First-principles data

Task: estimate the PBEsol on HSE06 geometries result for an O vacancy (charge +1; spin moment 1 μB; 5.9 Å into the monoclinic HfO2 from the interface; nearest its centre are Hf at 2.1 Å, Hf at 2.2 Å and Hf at 2.2 Å) in a stack of monoclinic HfO2(001) on amorphous SiO2 (remark: atoms' shifts narrowly missed their lab check; one small model of the interface).
Answer: change in initial-state Hf 4f binding energy caused by the defect at one atom 2.1 Å from its centre 0.27 eV, defect-induced Hf 4f core-level binding energy shift (initial-state approximation, single atom at 2.2 Å from the defect centre, lower-valued of 2 groups there) 0.17 eV, initial-state contribution to the defect-induced Hf 4f binding-energy shift ΔEB of an individual atom 2.2 Å from the defect center (algebraically higher of 2 distinct shifts at that distance) 0.33 eV, change in initial-state O 1s binding energy caused by the defect at one atom 2.3 Å from its centre 0.53 eV, change in initial-state O 1s binding energy caused by the defect at one atom 2.6 Å from its centre 0.37 eV and defect-induced O 1s core-level binding energy shift (initial-state approximation, single atom at 2.7 Å from the defect centre, lower-valued of 2 groups there) 0.27 eV

Task: estimate the PBEsol on HSE06 geometries result for an O vacancy with added 2 H (charge +4; 1.8 Å into the amorphous HfO2 from the interface; nearest its centre are H at 1.4 Å, O at 1.8 Å and O at 1.9 Å) in a stack of amorphous HfO2 film on amorphous InGaZn4O7 (remark: atoms' shifts narrowly missed their lab check; one small model of the interface; includes a wider rearrangement of the stack; the passivant doesn't stay bonded at the defect).
Answer: change in initial-state Hf 4f binding energy caused by the defect at one atom 3.0 Å from its centre 0.82 eV, change in initial-state Ga 2p binding energy caused by the defect at one atom 3.1 Å from its centre 0.79 eV, defect-induced O 1s core-level binding energy shift (initial-state approximation, single atom at 3.3 Å from the defect centre, lower-valued of 2 groups there) 0.62 eV, initial-state contribution to the defect-induced O 1s binding-energy shift ΔEB of an individual atom 3.3 Å from the defect center (algebraically higher of 2 distinct shifts at that distance) 1.06 eV, change in initial-state Hf 4f binding energy caused by the defect at one atom 3.3 Å from its centre 0.08 eV and change in initial-state O 1s binding energy caused by the defect at one atom 3.8 Å from its centre 0.56 eV